Calculated properties

With HSE06, we obtain for the (110) surface plane of IrBaCsH<sub>6</sub> (space group No. 216) (11.7 Å thin film) a film thickness t from the outermost nuclear positions of 10.93 Å and a minimum nearest-neighbour distance of 1.660 Å.
With PBEsol, we obtain for the (010) surface plane of TbH<sub>2</sub>O<sub>2</sub>Cl (space group No. 11) (3.6 Å thin film) (remark: not the ground state) a film thickness t from the outermost nuclear positions of 4.165 Å and a minimum nearest-neighbour distance of 0.970 Å.
Calculations on the (11-20) surface plane of TiAlSiN (space group No. 186) (4.2 Å thin film) with r²SCAN (remark: doubtful: a label or description may not fit the structure that was computed) yield a film thickness t from the outermost nuclear positions of 3.397 Å.
Calculations on the (110) surface plane of AuSc (space group No. 221) (14.2 Å thin film) with r²SCAN yield a film thickness t from the outermost nuclear positions of 12.12 Å.
With HSE06, we obtain for the (11-20) surface plane of ordered Cs<sub>0.8</sub>K<sub>0.2</sub>H (space group No. 166) (8.6 Å thin film) a film thickness t from the outermost nuclear positions of 6.782 Å and a minimum nearest-neighbour distance of 2.672 Å.
With r²SCAN, we obtain for the (100) surface plane of ε-HFeO<sub>2</sub> (8.3 Å thin film) a film thickness t from the outermost nuclear positions of 8.053 Å and a minimum nearest-neighbour distance of 0.991 Å.
Calculations on the (010) surface of KHO (space group P21/c) (5.9 Å film) with r²SCAN yield a film thickness t from the outermost nuclear positions of 5.471 Å and a minimum nearest-neighbour distance of 0.962 Å.
With HSE06, we obtain for the (110) surface plane of OsSr<sub>2</sub>H<sub>6</sub> (space group No. 225) (10.7 Å thin film) a film thickness t from the outermost nuclear positions of 10.23 Å and a minimum nearest-neighbour distance of 1.722 Å.